DFT results

Nb5Ti2B (space group Cmcm, no. 63) by r2SCAN meta-GGA => calculated energy gap 0.00 eV
Ir3AuO8 (space group Cmmm, no. 65), (112) facet by r2SCAN meta-GGA => work function 5.72 eV
In2Rh2NbTaLi2 (space group R3m, no. 160) by DD-r²SCANH with spin-orbit coupling => minimum direct energy gap less the fundamental gap with the dielectric-dependent hybrid DD-r²SCANH 0.22 eV
CsSbTeO6 (space group Imma, no. 74), temperature: 300, bands: hse06, carriers: electrons, doping: 19 by phonons at Γ and the response to a field (r²SCAN) => relative permittivity εr (static, AMSET input) 10.3, effective phonon energy for polar optical scattering 45 meV